{"formula": "LiGa(SeO4)2", "sg": "C2/m", "xc": "DFT-r2SCAN", "electron density-of-states effective mass [mₑ]": 0.56, "effective DOS Nc (T = 300 K) [cm^-3]": 1.1e+19, "energy separation to the next conduction band [eV]": 1.45, "hole effective mass mp* [mₑ]": 2.6, "density-of-states mass md* for holes [mₑ]": 3.7, "effective DOS Nv (T = 300 K) [cm^-3]": 1.8e+20}
{"formula": "Ti2LiNa3Se6", "sg": "C2/m", "xc": "DFT-r2SCAN", "electron density-of-states effective mass [mₑ]": 7.1, "effective DOS Nc (T = 300 K) [cm^-3]": 4.7e+20, "energy separation to the next conduction band [eV]": 0.00, "hole effective mass mp* [mₑ]": 0.54, "density-of-states mass md* for holes [mₑ]": 0.96, "effective DOS Nv (T = 300 K) [cm^-3]": 2.3e+19}